Calculated properties

r2SCAN+rVV10 with HSE06 band edges gives ε-GaSe(0001)/monoclinic LaVO₄(010), lattice match 2 a barrier height for holes going from the film to the substrate of 2.61 eV and a barrier height for electrons going from the substrate to the film of -0.731 eV.
r2SCAN+rVV10 with HSE06 band edges gives monoclinic HfO₂(111̄)/tetragonal CdZnTe₂(100) [zincblende (110)] a barrier height for holes going from the film to the substrate of -2.55 eV and a barrier height for electrons going from the substrate to the film of 1.58 eV.